a-HfO2 (6.7 OH/nm²), reaction HfCl4 → HfCl3* + Cl* at a full inhibitor layer of benzoic acid (bound by PhCOOH + OH* → C7H5O2* + H2O; 5.0 per nm²), less one molecule per cell,, 1.19 nm² cell by rev-vdW-DF2//r2SCAN+rVV10 (remark: not checked against measurements; one patch of a glass that a learned potential made; the top may be a constrained point on the way into the layer) → transition-state level, with the zero of energy at the separated reactants 0.54 eV, shift of the transition-state energy by the inhibitor, inhibited less uninhibited surface, each at its best site 2.30 eV
a-SiO2 (4.1 OH/nm²), reaction O-H* + Mo(MeCp)(CO)2(NO) → O-Mo(CO)2(NO)* + MeCpH (Mo(MeCp)(CO)2(NO) = dicarbonyl(methylcyclopentadienyl)(nitrosyl)molybdenum) at a full inhibitor layer of (dimethylamino)trimethylsilane (bound by SiMe3(NMe2) + H* → SiC3H9* + C2H7N; 2.8 per nm²), less one molecule per cell,, 1.45 nm² cell by r2SCAN+rVV10 (remark: not checked against measurements; one patch of a glass that a learned potential made; the slab has a lower form) → net reaction energy with reactants and products at infinite separation 0.84 eV
Mo(110) surface covered by half a monolayer of oxygen on triply coordinated sites in a (2×1) pattern, reaction [C4H9S]* + Ru(EtCp)2 → EtCp* + [C4H9S]Ru(EtCp) (Ru(EtCp)2 = bis(ethylcyclopentadienyl)ruthenium) at a full inhibitor layer of butanethiol (bound by BuSH → C4H9S* + ½ H2; 5.0 per nm²), 1.82 nm² cell, gas at 10 Pa by transition-state theory on rev-vdW-DF2//r2SCAN+rVV10 (remark: not checked against measurements; a product has no bond to the surface, and might desorb; no saddle was found; the products lie above the transition state; with estimated vibrations) → log10 of the net rate per site in s⁻¹ at 150 °C, for this reaction in the absence of competing ones -36.4, log10 of the net rate per site in s⁻¹ at 250 °C, for this reaction in the absence of competing ones -28.6, log10 of the net rate per site in s⁻¹ at 350 °C, for this reaction in the absence of competing ones -23.3
pristine Cu(111), bis(ethylcyclopentadienyl)ruthenium adsorbed on a full inhibitor layer of (dimethylamino)dimethyl(octyl)silane (bound by SiMe2(nOct)(NMe2) → SiC12H28N* + ½ H2; 1.3 per nm²), less one molecule per cell,, 1.48 nm² cell by optB88-vdW//r2SCAN+rVV10 (remark: not checked against measurements) → molecular adsorption energy (negative if bound) -1.57 eV